Calculated properties

Calculations on ordered CsPbCl1.5Br1.5 [P-4m2] (at a pressure of 2 GPa) with PET-MAD-S 1.6 (machine-learned potential) yield a cell volume per atom of 36.4 Å3/atom.
With DFT (PBEsol), we obtain for MnPdCoFe [Pmmm] a N(E) within ~0.2 eV of EF of 0.868 states/eV per atom, an average Fermi velocity of 2.947 10⁵ m/s, a spin polarisation near the Fermi level of -58.09 % and a maximum spin magnetic moment on a single atom of 3.462 μB.
Calculations on dhcp Pd [P63/mmc] (+2% biaxial strain in the (0001) plane) with GFN1-xTB (tight binding) yield a frequency of the lowest Γ-point optical mode (negative values denote imaginary frequencies) of 31.18 1/cm.
Calculations on KNi2Se2 [I4/mmm] with DFT (PBEsol) yield a N(E) within ~0.2 eV of EF of 1.064 states/eV per atom.
Calculations on C11b molybdenum digermanide with DFT (PBEsol) yield an a-axis length of 3.299 Å, a lattice parameter c of 8.192 Å, a density ρ of 8.987 g/cm^3, a nearest-neighbor distance averaged over all atoms of 2.666 Å, a smallest first-neighbour distance of molybdenum of 2.684 Å and a maximum first-shell bond length around molybdenum of 2.768 Å. Measurements on it find a = 3.313, c = 8.195 Å (β, X-ray diffraction) and a density of 8.91 g/cm³ (β, MoSi2 type, X-ray).
With DFT (PBEsol), we obtain for LiHP2O6 [R32] a CBM effective mass of 0.40 m_e.
Calculations on Li2H6SeSO10 [P1] (under biaxial strain of -0.8% in the (010) plane) with r2SCAN+D3(BJ)-ATM (remark: doubtful: this method may have relaxed the cell to another structure than the given one) yield a hole effective mass (harmonic mean over directions) of 4.044 m_e, a strain energy per atom of 0.242 meV per atom and a mean in-plane stress (negative in compression) of -0.522 GPa.
Calculations on Nb2ZrHf2N5 [I4mm] (+1.6% (100) biaxial strain, out-of-plane dimension fixed) with PET-MAD-S 1.6 (machine-learned potential) yield a strain energy per atom of 9.483 meV per atom and a mean in-plane stress (negative in compression) of 8.035 GPa.
With PBE+D3(BJ), we obtain for MgAl2SiO6 [P-3m1] (-1.5% biaxial strain in the (0001) plane) an a-axis length of 2.858 Å, a lattice parameter c of 14.07 Å, a density ρ of 3.375 g/cm^3, a nearest-neighbor distance averaged over all atoms of 1.792 Å, a smallest first-neighbour distance of aluminum of 1.692 Å and a maximum first-shell bond length around aluminum of 1.776 Å.
With PET-MAD-S 1.6 (machine-learned potential), we obtain for zinc silicon nitride (ZnSiN2) [P3m1] (under biaxial strain of +2% in the (11-20) plane) a strain energy per atom of 9.974 meV per atom and a mean in-plane stress (negative in compression) of 7.372 GPa.
Calculations on hcp silver (under biaxial strain of +3% in the (0001) plane) with PBE+D3(BJ) yield a frequency of the lowest Γ-point optical mode (negative values denote imaginary frequencies) of 80.07 1/cm.
With r2SCAN+D3(BJ)-ATM, we obtain for CuNa2LiTe2 [P-6m2] a theoretical band gap of 1.25 eV.
Calculations on pyrochlore indium germanate with DFT (PBEsol) yield a hole effective mass (harmonic mean over directions) of 1.817 m_e.
Calculations on GaScO3 [Pnma] with MACE-MPA-0 (machine-learned potential) yield a cell volume per atom of 10.4 Å3/atom.
Calculations on In2AlSbAs2 [P3m1] (+1.6% biaxial strain in the (0001) plane) with PET-OMat-S+D3(BJ) (machine-learned potential) yield a cell volume per atom of 29.1 Å3/atom.
With DFT (PBE), we obtain for FeMnSe2 [P-3m1] (remark: doubtful) a N(E) within ~0.2 eV of EF of 0.426 states/eV per atom and a spin polarisation near the Fermi level of 35.75 %.